Calculated properties

crystal & space group & case & functional & quadrupole coupling eQVzz/h of ⁷⁵As [MHz] & net spin on the atom (in its Voronoi cell) [electrons] \\
\hline
zinc-blende GaAs & F-43m & S on As's site next to a vacancy of Ga, charge -1, spin 1/2, about Cs symmetry, nucleus: As with 4 Ga at 2.45 to 2.50 Å, 4.17 Å from the atom with the most spin, mean of 2 alike & DD-PBE0 on HSE06 geometries & 14.5 & 0.040 \\